First-principles data

compound & symmetry & case & theory & a-axis lattice constant [Å] & b-axis length [Å] & c [Å] & doped-site bond distance d$_{avg}$, averaged over the 6 nearest neighbours [Å] & relative variation of the volume per atom [%] \\
\hline
Sn$_3$Cu$_4$Au & Pmm2 & point defect Pt$_\text{Au}$, substitution level 1/4 & r²SCAN & 4.248 & 4.976 & 6.798 & 2.636 & -0.403 \\